crystal; system; theory; remark; result
Ga₀.₀₆₂₅Al₀.₉₃₇₅N/GaN heterojunction on a (0001) GaN substrate; -; HSE06 + spin-orbit coupling; -; "electron barrier from the first layer into the second -1.214 eV; calculated first layer's gap 4.930 eV; calculated second layer's gap 3.223 eV"
Al0.9375Ga0.0625Sb/In0.1875Ga0.8125Sb on Al0.9375Ga0.0625Sb(001); -; HSE06 + spin-orbit coupling; -; "electron barrier from the first layer into the second -0.639 eV; hole barrier from the first layer into the second -0.473 eV; calculated first layer's gap 1.503 eV; calculated second layer's gap 0.392 eV"
4H-SiC(0001̄) with a CuS overlayer; -; DFT-r2SCAN; -; interface energy 0.50 J/m²
Sr₄P₂O(101) (I4/mmm) with a Cu₃Sn(100) (Pmmn) overlayer; -; r2SCAN+rVV10 with HSE06 band edges; this method failed a lab check: a barrier's change between two metals on one substrate; "electron barrier 0.74 eV; hole barrier 1.16 eV"
YPd3 on ZnS(110); -; r2SCAN with HSE06 band edges; this method failed its lab check; "electron barrier 1.56 eV; hole barrier 1.80 eV"
Fm-3m YH2(110) on Pm-3m SrMg(110); -; r2SCAN+rVV10; -; "work of separation 1.05 J/m²; shortest distance across 2.03 Å; contact potential -1.22 eV"
BaSnO₃(110) (Pm3̄m)/BP(110) (F4̄3m) heterojunction; -; r2SCAN+rVV10 with HSE06 band edges; -; "valence offset (film less substrate) -2.53 eV; conduction offset (film less substrate) -1.90 eV"
Fm-3m Rh(100) on R-3m Ba2NF(10-14); -; r2SCAN+rVV10; -; "shortest distance across 1.94 Å; interface dipole 3.65 eV"
a-ZrO₂–Zn₃Sn interface; -; DFT-r2SCAN; a learned potential made the glass; "work function of the parted electrode 4.193 eV; unrelaxed work of separation 0.713 J/m²"
GeO₂(110) (P4₂/mnm)/BaTiO₃(112̄0) (R3m) heterojunction; -; r2SCAN+rVV10 with HSE06 band edges; -; "valence offset (film less substrate) -0.64 eV; conduction offset (film less substrate) -0.56 eV"
Cu₂CdSnS₄(001) (I4̄2m) with a HfIr₃(100) (Pm3̄m) overlayer; -; r2SCAN+rVV10 with HSE06 band edges; this method failed a lab check: a barrier's change between two metals on one substrate; "electron barrier 0.36 eV; hole barrier 0.71 eV"
a-SiO₂/largely crystalline HfO₂ with a dipole layer of mixed oxide, 75% Gd plus 25% B; -; DFT-r2SCAN; a learned potential made the glass; "threshold shift -0.361 V; added thickness 2.527 Å; energy per cation from its crystalline oxide -0.140 eV"
P-3m1 NiTe2(0001) on R-3m KNdTe2(0001); -; r2SCAN+rVV10; this method failed a lab check: work of separation; work of separation 0.29 J/m²
a-In₀.₆Zn₀.₄O₁.₃/GaN heterojunction; -; DFT-r2SCAN; a learned potential made the glass; "insulator density 6.324 g/cm³; insulator's optical permittivity 4.652"
Pb in place of Ge or Si at the interface of Si on Si0.75Ge0.25(001); 1.66×10¹⁴ per cm²; DFT-r2SCAN; the alloy is an ordered stand-in; "segregation energy (from the interior of Si0.75Ge0.25) -0.02 eV; segregation energy (from the interior of Si) -0.03 eV; partition energy (inside Si less inside Si0.75Ge0.25) 0.01 eV; shift of the band offsets (Si less Si0.75Ge0.25) 0.00 eV"
Ge₀.₄₆₈₇₅Si₀.₅₃₁₂₅/Sn₀.₁₂₅Si₀.₈₇₅ heterojunction on a (110) Si₀.₂₅Ge₀.₇₅ substrate; -; HSE06 + spin-orbit coupling; -; "electron barrier from the first layer into the second -0.176 eV; hole barrier from the first layer into the second 0.066 eV; calculated first layer's gap 0.955 eV; calculated second layer's gap 0.845 eV"
a-Be₀.₉P₀.₁O₁.₁₅/4H-SiC heterojunction; -; dielectric-dependent PBE0; a learned potential made the glass; calculated insulator gap 8.641 eV
IrSi(001)/Si(111) interface with C substituted for Si; 0.65×10¹⁴ per cm²; DFT-r2SCAN; "another sort of site lies lower; an idealized interface; this method failed its lab check"; shift of the electron barrier (doped less clean) 0.00 eV
Si(111) with a Ni₂Si overlayer, with interfacial Zr; -; DFT-r2SCAN; -; interface energy 0.33 J/m²
Hf3Si on amorphous ZrO2; -; DFT-r2SCAN; "a learned potential made the glass; this method failed a lab check: effective work function on HfO₂"; effective work function 3.701 eV
P-4m2 CdZnTe2(001) [zincblende (100)] on I-42d AgInTe2(001), fit 4; -; r2SCAN+rVV10; not checked against measurements; "valence offset (film less substrate) -0.30 eV; conduction offset (film less substrate) 0.43 eV"
As₂Se₃(010) (P2₁/c)/NdPdBi(110) (F4̄3m) heterojunction; -; r2SCAN+rVV10 with HSE06 band edges; 4f levels left out; "valence offset (film less substrate) -1.14 eV; conduction offset (film less substrate) 0.61 eV"
3C-SiC(110) with a NbRh₃ overlayer; -; r2SCAN with HSE06 band edges; this method failed its lab check; "electron barrier 0.80 eV; hole barrier 1.42 eV"
Zn in place of Al, Ga or In at the interface of In0.5Al0.5As on In0.5Ga0.5As(001); 1.44×10¹⁴ per cm²; DFT-r2SCAN; -; "segregation energy (from the interior of In0.5Ga0.5As) 0.03 eV; segregation energy (from the interior of In0.5Al0.5As) -0.15 eV; partition energy (inside In0.5Al0.5As less inside In0.5Ga0.5As) 0.18 eV"
P63/mmc Tm(10-10) on Cmcm Ta3N5(110); -; r2SCAN+rVV10 with HSE06 band edges; "this method failed a lab check: a barrier's change between two metals on one substrate; 4f levels left out"; "electron barrier 0.16 eV; hole barrier 2.07 eV"
Ge₀.₆₂₅Si₀.₃₇₅/Si heterojunction on a (001) Si₀.₅Ge₀.₅ substrate; -; HSE06 + spin-orbit coupling; -; "electron barrier from the first layer into the second -0.541 eV; hole barrier from the first layer into the second 0.398 eV; calculated first layer's gap 0.936 eV; calculated second layer's gap 0.793 eV"
a-Ti₀.₇Zr₀.₃O₂/GaN heterojunction; -; r2SCAN with hybrid band edges; a learned potential made the glass; hole barrier 0.80 eV
As₂Se₃(010) (P2₁/c)/HfS₃(001) (P2₁/m) heterojunction; -; r2SCAN+rVV10 with HSE06 band edges; -; "valence offset (film less substrate) 0.87 eV; conduction offset (film less substrate) 0.90 eV"
Sr₂PdO₃(001) (Immm)/HfO₂(111) (Fm3̄m) heterojunction; -; r2SCAN+rVV10 with HSE06 band edges; -; "valence offset (film less substrate) 1.81 eV; conduction offset (film less substrate) -1.59 eV"
CuAlTe₂(110) (I4̄2d)/CdSnP₂(110) (I4̄2d) heterojunction; -; DFT-HSE06; not checked against measurements; "valence offset (film less substrate) 0.37 eV; conduction offset (film less substrate) 1.28 eV"
film of NiGe(001) (Pnma) on LuMg(100) (Pm3̄m); -; r2SCAN+rVV10; -; "work of separation 4.00 J/m²; shortest distance across 2.67 Å; contact potential 1.30 eV"
AlAs(001) with a HfPd₃ overlayer; -; DFT-r2SCAN; -; interface energy 1.28 J/m²